Simulation summary

Within PBE+D3(BJ), S-site Sb (site 1 of 4) in NbMo<sub>3</sub>S<sub>8</sub> (space group Pmm2) (1 of 16 replaced) is found to have a substitution energy of 2.16 eV.
Within PET-OMat-S (machine-learned potential), Ru-site Co (site 2 of 2) in NbRu<sub>3</sub> (space group P4/mmm) (doped at 1 in 24, biaxially strained by -1.6% in the (001) plane) is found to have a substitution energy of -0.11 eV.